{"compound": "Cs6Cl5", "space_group": "C2/m", "method": "r²SCAN+rVV10", "magnetic moment per atom [μB per atom]": 0.00}
{"compound": "tetragonal Ba5Sr", "space_group": "P4/mmm", "method": "r2SCAN", "magnetic moment per atom [μB per atom]": 0.05}
{"compound": "MgCo3FeO8", "space_group": "C2/m", "method": "r²SCAN+U", "magnetic moment per atom [μB per atom]": 0.00}
{"compound": "monoclinic CaVOS2", "space_group": "C2/m", "method": "r2SCAN", "magnetic moment per atom [μB per atom]": 0.10}